DFT results

| crystal | symmetry | system | functional | longest Lu–neighbour distance in the first coordination sphere [Å] | ⟨ε⊥⟩ [%] |
|---|---|---|---|---|---|
| LuLaTe6 | Amm2 | +1.2% uniaxial strain along [100] | PBE+D3(BJ) | 3.272 | -0.451 |